DFT results

amorphous InGaZnO₄, In atom (bonded to 4 O; to 5 O without the defect; 2.80 Å from the defect) at an O vacancy holding one H (charge +1; as H on metal; the missing O was bonded to 2 In, 1 Ga and 1 Zn; nearest metals Ga at 1.7 Å, In at 2.4 Å, Zn at 2.6 Å, In at 2.8 Å and Zn at 3.2 Å)
functional: LAK on r2SCAN geometries
remark: such values missed their lab check, which had only other elements; a learned potential made the glass
¹¹⁵In NMR quadrupolar coupling parameter C_Q: -112 MHz